First-principles data

gas-phase dissociative electron attachment e⁻ + c-Si5H10 → H9Si5⁻ (SMILES [SiH]1[SiH2][SiH2][SiH2][SiH2]1) + H, parent molecule: cyclopentasilane; r2SCAN-D4//ωB97X-D3(BJ) (remark: not checked against measurements); thermochemical onset at 0 K 1.15 eV